Computed values

compound & space group & case & theory & remark & result \\
\hline
SrPbCd$_2$O$_2$S$_2$ & P3m1 & - & r2SCAN+rVV10 & without LO-TO splitting & ω$_{max}$(Γ) 525 cm-1 \\
Ca2MgPd2 & Immm & +2.4% biaxial strain in the (001) plane, other dimensions held & DFT-PBEsol & - & lowest q = 0 optical phonon frequency ν$_{opt}$ (minus sign if imaginary) 93.95 cm-1 \\
Ca$_4$Ga$_6$O$_{13}$ & I$\bar{4}$3m & - & hybrid DFT (HSE06) & - & volume per atom 15.9 A^3/atom \\
ordered Sc$_{0.5}$Ga$_{0.5}$N & Cm & - & hybrid DFT (HSE06) & - & volume per atom 12.5 A^3/atom \\
ordered In$_{0.5}$Ga$_{0.5}$S$_{0.25}$Te$_{0.75}$ & P3m1 & (0001) biaxial strain, ε = +3% & TASK & - & calculated bandgap energy 0.86 eV \\
LaPtAs & P$\bar{6}$m2 & - & vdW-DF2 & - & B$_0$ 82 GPa \\
Pb$_2$MnI$_6$ & P$\bar{3}$1m & - & r2SCAN+rVV10 & doubtful & directional harmonic mean hole mass ⟨1/m$_h$*⟩⁻¹ 0.585 m_e \\
YbNi4Cd & F-43m & - & HISS & - & calculated bandgap energy 0.00 eV \\
ordered BaSe$_{0.25}$S$_{0.5}$Te$_{0.25}$ & Pmmm & - & optB88-vdW & - & lowest q = 0 optical phonon frequency ν$_{opt}$ (minus sign if imaginary) 45.05 cm-1 \\
Ta3GaC2 & P63/mmc & - & hybrid DFT (HSE06) & - & volume per atom 13.1 A^3/atom \\
HfRhNiCu & Pmmm & (001) biaxial strain, ε = -1.6% & r2SCAN+rVV10 & - & volume per atom 13.4 A^3/atom \\
RbAs & Cmcm & - & DFT (r2SCAN) & - & calculated bandgap energy 0.00 eV \\